DFT results

W2RuPt (Pmmm) by GGA-PBEsol => transverse speed of sound in a polycrystal 2.967 km/s, elastic Debye temperature 400.9 K